DFT results

In2O3 in the amorphous state, O atom (of a hydroxyl; neighbours In at 2.16 Å (which has 6 O), In at 2.28 Å (5 O), In at 2.40 Å (6 O); H at 1.028 Å; 1.03 Å from the defect) at interstitial H (charge -1; as a hydroxyl; nearest metals In at 2.3 Å, In at 2.7 Å, In at 2.7 Å, In at 2.8 Å and In at 3.1 Å); LAK on r2SCAN geometries (remark: such values missed their lab check; a learned potential made the glass; it may ionize in a larger cell; metals trap two of the electrons, and in HSE06 such forms are almost never as stable as charge +1; includes a lasting rearrangement of the glass; the sign means little, as η is near 1); ¹⁷O C_Q -2.84 MHz; EFG asymmetry parameter η 0.85
amorphous In-Ga-Zn-O (In:Ga:Zn = 1:3:6), O atom (bonded to 4 Zn; 3.52 Å from the defect) at an O vacancy holding one H (charge -1; as H on metal; the missing O was bonded to 3 In and 1 Zn; nearest metals In at 2.1 Å, Zn at 2.3 Å, In at 2.4 Å, In at 2.4 Å and In at 3.1 Å); HSE06 on r2SCAN geometries (remark: such values missed their lab check; a learned potential made the glass; it may ionize in a larger cell; metals trap two of the electrons, and in HSE06 such forms are almost never as stable as charge +1; the sign means little, as η is near 1); ¹⁷O C_Q 2.09 MHz
Ga2O3 in the amorphous state, O atom (bonded to 3 Ga; 2.85 Å from the defect) at interstitial H (charge -1; as a hydroxyl; nearest metals Ga at 2.4 Å, Ga at 2.6 Å, Ga at 2.8 Å, Ga at 2.8 Å and Ga at 2.9 Å); r²SCAN (remark: such values missed their lab check; a learned potential made the glass; metals trap two of the electrons); ¹⁷O C_Q 5.51 MHz; EFG asymmetry parameter η 0.32
indium gallium oxide (amorphous, 1 In per 2 Ga), O atom (bonded to 2 In and 1 Ga; 3.98 Å from the defect) at an O vacancy holding one H (charge +1; as H on metal; the missing O was bonded to 2 In and 2 Ga; nearest metals Ga at 1.9 Å, In at 2.1 Å, In at 2.3 Å, Ga at 2.5 Å and Ga at 3.7 Å); r²SCAN (remark: such values missed their lab check; a learned potential made the glass; the structure isn't a minimum in HSE06); ¹⁷O C_Q 5.62 MHz; EFG asymmetry parameter η 0.28
amorphous In-Ga oxide (In:Ga = 1:5), O atom (bonded to 3 Ga; 2.69 Å from the defect) at an O vacancy with one H 3.0 Å away (charge -1; as H on metal; the missing O was bonded to 3 Ga; the metals nearest to the vacant site are Ga at 1.4 Å, Ga at 1.7 Å, Ga at 2.2 Å, Ga at 3.5 Å and Ga at 3.5 Å); HSE06 on r2SCAN geometries (remark: such values missed their lab check; a learned potential made the glass; metals trap two of the electrons, and in HSE06 such forms are almost never as stable as charge +1; includes a lasting rearrangement of the glass); ¹⁷O C_Q 3.93 MHz
gallium zinc oxide (amorphous, 1 Ga per 1 Zn), O atom (neighbours Ga at 1.81 Å (which has 4 O), Zn at 1.92 Å (4 O), Zn at 2.01 Å (4 O); 3.58 Å from the defect) at an O vacancy holding one H (charge -1; as H on metal; the missing O was bonded to 2 Ga and 2 Zn; nearest metals Ga at 1.7 Å, Zn at 2.1 Å, Ga at 2.3 Å, Zn at 2.4 Å and Zn at 2.8 Å); HSE06 on r2SCAN geometries (remark: such values missed their lab check; a learned potential made the glass; it may ionize in a larger cell; metals trap two of the electrons); ¹⁷O C_Q 5.62 MHz; EFG asymmetry parameter η 0.27
indium zinc oxide (amorphous, 1 In per 2 Zn), O atom (bonded to 4 Zn; 3.18 Å from the defect) at an O vacancy (charge +2; the missing O was bonded to 2 In and 2 Zn; nearest metals Zn at 2.1 Å, Zn at 2.3 Å, In at 2.4 Å, In at 2.4 Å and Zn at 2.8 Å); r²SCAN (remark: such values missed their lab check; a learned potential made the glass; includes a lasting rearrangement of the glass); ¹⁷O C_Q 2.18 MHz; EFG asymmetry parameter η 0.47
amorphous In-Ga-Zn oxide (In:Ga:Zn = 1:4:1), O atom (bonded to 1 In and 2 Ga; to 3 Ga without the defect; 3.79 Å from the defect) at an O vacancy holding one H (charge -1; as H on metal; the missing O was bonded to 1 In, 1 Ga and 2 Zn; nearest metals Zn at 1.9 Å, Zn at 2.0 Å, Ga at 2.2 Å, In at 2.2 Å and Ga at 3.4 Å); HSE06 on r2SCAN geometries (remark: such values missed their lab check; a learned potential made the glass; metals trap two of the electrons, and in HSE06 such forms are almost never as stable as charge +1; includes a lasting rearrangement of the glass); ¹⁷O C_Q 5.78 MHz
amorphous In-Zn oxide (In:Zn = 1:3), O atom (bonded to 4 Zn; 3.71 Å from the defect) at two interstitial H from a split H2 (charge 0; as one H on metal and a hydroxyl; the metals nearest to either H are Zn at 1.6 Å, Zn at 1.7 Å, Zn at 2.5 Å, Zn at 2.5 Å and In at 2.7 Å); r²SCAN (remark: such values missed their lab check; a learned potential made the glass; includes a lasting rearrangement of the glass); ¹⁷O C_Q 2.31 MHz; EFG asymmetry parameter η 0.76
amorphous In-Ga-Zn-O (In:Ga:Zn = 2:1:2), O atom (bonded to 1 In and 2 Ga at 1.84 to 2.05 Å), defect-free, quenched sample 6; HSE06 on r2SCAN geometries (remark: such values missed their lab check; a learned potential made the glass; the sign means little, as η is near 1); ¹⁷O C_Q 4.28 MHz
amorphous In-Ga-Zn oxide (In:Ga:Zn = 3:2:1), O atom (bonded to 1 In and 2 Ga at 1.83 to 2.12 Å), defect-free, quenched sample 6; r²SCAN (remark: such values missed their lab check; a learned potential made the glass); ¹⁷O C_Q 5.07 MHz; EFG asymmetry parameter η 0.10
indium gallium oxide (amorphous, 2 In per 1 Ga), O atom (bonded to 3 In and 1 Ga at 2.11 to 2.32 Å), defect-free, quenched sample 7; HSE06 on r2SCAN geometries (remark: such values missed their lab check; a learned potential made the glass); ¹⁷O C_Q -2.68 MHz
amorphous InGaZnO4 of low density (5.24 g/cm³), O atom (bonded to 1 In, 1 Ga and 1 Zn; 2.80 Å from the defect) at an O vacancy holding one H (charge -1; as H on metal; the missing O was bonded to 1 In, 1 Ga and 1 Zn; nearest metals Ga at 1.5 Å, Zn at 1.7 Å, In at 2.3 Å, Zn at 3.0 Å and Zn at 3.3 Å); r²SCAN (remark: such values missed their lab check; a learned potential made the glass; it may ionize in a larger cell; metals trap two of the electrons, and in HSE06 such forms are almost never as stable as charge +1); ¹⁷O C_Q -2.81 MHz; EFG asymmetry parameter η 0.54
gallium zinc oxide (amorphous, 1 Ga per 5 Zn), O atom (bonded to 4 Zn; 3.50 Å from the defect) at interstitial H (charge -1; as H on metal; nearest metals Zn at 1.7 Å, Zn at 1.7 Å, Zn at 2.2 Å, Zn at 2.8 Å and Zn at 3.4 Å); LAK on r2SCAN geometries (remark: such values missed their lab check; a learned potential made the glass; usually not the lowest form at this charge); ¹⁷O C_Q -1.45 MHz
indium zinc oxide (amorphous, 2 In per 1 Zn), O atom (bonded to 4 In; 3.06 Å from the defect) at interstitial H (charge -1; as a hydroxyl; nearest metals In at 2.4 Å, In at 2.7 Å, In at 2.7 Å, In at 3.3 Å and In at 3.4 Å); r²SCAN (remark: such values missed their lab check; a learned potential made the glass; it may ionize in a larger cell; metals trap two of the electrons, and in HSE06 such forms are almost never as stable as charge +1); ¹⁷O C_Q 0.67 MHz; EFG asymmetry parameter η 0.46
amorphous In-Ga-Zn-O (In:Ga:Zn = 1:1:2), O atom (bonded to 4 Zn; 2.91 Å from the defect) at an O vacancy holding two H (charge +2; as one H on metal and a hydroxyl; the missing O was bonded to 1 In, 1 Ga and 2 Zn; nearest metals Zn at 2.0 Å, Zn at 2.0 Å, In at 2.2 Å, Ga at 2.4 Å and Zn at 3.4 Å); r²SCAN (remark: such values missed their lab check; a learned potential made the glass); ¹⁷O C_Q 2.88 MHz; EFG asymmetry parameter η 0.60